| compound | space group | case | theory | result |
|---|---|---|---|---|
| MnFe6Co | P4/mmm | ordered P4/mmm structure with 100% unlike-atom pairs | LDA | mean density of states in a window of roughly ±0.4 eV centred on E_F 1.217 states/eV per atom; spin polarization near E_F 19.47 %; maximum site-projected spin moment 2.261 μ_B |
| W3Ag | P2/m | - | PET-OMat-S (machine-learned potential) | lowest Γ-point phonon frequency excluding acoustic modes (imaginary reported as negative) 42.42 cm^-1 |
| samarium oxide chloride | P4/nmm | under biaxial strain of +1.6% in the (110) plane, other dimensions fixed | HSE06 | maximum site-projected spin moment 4.892 μ_B |
| B4PAsSb2 | P3m1 | - | PBE | calculated lowest direct bandgap 0.612 eV |